DFT results

formula & space group & system & functional & remark & result \\
\hline
C adsorbed on free-standing monolayer 1T-SnS₂ & - & - & r²SCAN+rVV10 & the same atoms are lower as another defect; such values missed their lab check & E(0/-) - E_VBM 2.18 eV; E_CBM - E(0/-) -0.23 eV; vacuum-referenced (0/-1) charge transition level -4.93 eV \\
O interstitial impurity inside a free-standing trigonal-prismatic (2H) MoSe₂ monolayer & - & - & dielectric-dependent range-separated hybrid r²SCAN & such values missed their lab check & E(+/0) - E_VBM 0.14 eV; E_CBM - E(+/0) 2.30 eV; vacuum-referenced (+1/0) charge transition level -5.85 eV \\
ZnInGaO4 & R3m & Au on Zn's site & r²SCAN with HSE06 band edges & spin-orbit coupling matters here, and is left out; less sure for a partly filled d or f shell; the host's gap may be too narrow; this method missed its lab check & E(2+/+) - E_VBM 0.68 eV; E_CBM - E(2+/+) 2.34 eV; E(+/0) - E_VBM 2.04 eV; E_CBM - E(+/0) 0.98 eV; E(0/-) - E_VBM 2.43 eV; E_CBM - E(0/-) 0.60 eV \\
alpha-Si₃N₄ & - & La at the Si position, Wyckoff position 6c, coordinated by 4 N at an average distance of 1.74 Å & HSE06 & less sure for a partly filled d or f shell; a charge may not be stable; the carriers may be the host's own; the host's gap may be too narrow; not checked against measurements & E(3+/2+) - E_VBM 0.16 eV; E_CBM - E(3+/2+) 5.97 eV \\